α-cristobalite SiO2(101) slab bearing 4.9 single silanols (≡Si-OH) per square nanometer of surface, band of the Si-O stretch of OH bonded to Si (mixed with the bend of OH bonded to Si; motion of the slab's own bonds; the higher in wavenumber of 2 such; one mode per cell) at the reacting site before the step O-MoOCl3* + H2S → O-MoOCl2(SH)* + HCl (earlier: MoOCl4 binds at O-H and loses Cl as HCl), cell covering 1.6 square nanometres by rev-vdW-DF2 -> average length of the bonds undergoing the stretching vibration 1.645 Å